{"formula": "BiSc2NpO8", "sg": "Cmmm", "xc": "r²SCAN", "formation energy per atom [eV atom⁻¹]": -2.84}
{"formula": "hexagonal rubidium cobalt hydride (Rb3Co2H9)", "sg": "P6_3/mmc, No. 194", "xc": "r²SCAN", "formation energy per atom [eV atom⁻¹]": -0.24}
{"formula": "VCrPt2", "sg": "P4/mmm", "xc": "r²SCAN", "formation energy per atom [eV atom⁻¹]": -0.54}
{"formula": "tetragonal CoNiPt6 intermetallic", "sg": "P4/mmm, No. 123", "xc": "r²SCAN", "formation energy per atom [eV atom⁻¹]": -0.11}
{"formula": "orthorhombic calcium nickel silicide (Ca2NiSi3)", "sg": "Fmmm, No. 69", "xc": "r²SCAN", "formation energy per atom [eV atom⁻¹]": -0.60}
{"formula": "tetragonal Sr5Ag4Zn intermetallic", "sg": "P4/mmm, No. 123", "xc": "r²SCAN", "formation energy per atom [eV atom⁻¹]": -0.21}
{"formula": "orthorhombic Zr6IrPd5 intermetallic", "sg": "Immm, No. 71", "xc": "r²SCAN", "formation energy per atom [eV atom⁻¹]": -0.66}
{"formula": "orthorhombic Ca7Pt2Au2 intermetallic", "sg": "Imm2, No. 44", "xc": "r²SCAN", "formation energy per atom [eV atom⁻¹]": -0.77}